First-principles data

1. Pt3Ni4 in R-3m: PBEsol+DMFT largest persistent d-electron local moment in the paramagnet 0.459 Bohr magnetons, largest instantaneous d-shell moment m_inst 1.065 Bohr magnetons
2. Co₇Cu in Fm-3m: PBEsol+DMFT largest persistent d-electron local moment in the paramagnet 0.914 Bohr magnetons, largest instantaneous d-shell moment m_inst 1.644 Bohr magnetons
3. MgScNi₄ in F-43m, Zn_Ni center, 1 in 16: PBEsol+DMFT largest persistent d-electron local moment in the paramagnet 0.086 Bohr magnetons, largest instantaneous d-shell moment m_inst 0.988 Bohr magnetons
4. Fe₂P₂O₇(010) surface in C2/m, 4.0 Å film: PBEsol+DMFT largest persistent d-electron local moment in the paramagnet 3.859 Bohr magnetons, largest instantaneous d-shell moment m_inst 3.879 Bohr magnetons
5. V₂Te₃ in R-3c, v_V (q = 0) center, 30-atom cell: PBEsol+DMFT largest persistent d-electron local moment in the paramagnet 2.324 Bohr magnetons, largest instantaneous d-shell moment m_inst 2.753 Bohr magnetons
6. Fe8N in I4/mmm, (101) surface, 12.4 Å film: PBEsol+DMFT largest persistent d-electron local moment in the paramagnet 2.650 Bohr magnetons, largest instantaneous d-shell moment m_inst 2.836 Bohr magnetons
7. MnAgAl₂ in P4/mmm, Cu_Mn center, 1 in 8: PBEsol+DMFT largest persistent d-electron local moment in the paramagnet 2.698 Bohr magnetons, largest instantaneous d-shell moment m_inst 3.037 Bohr magnetons
8. Ti₃Bi in Pm-3n: PBEsol+DMFT largest persistent d-electron local moment in the paramagnet 0.381 Bohr magnetons, largest instantaneous d-shell moment m_inst 1.719 Bohr magnetons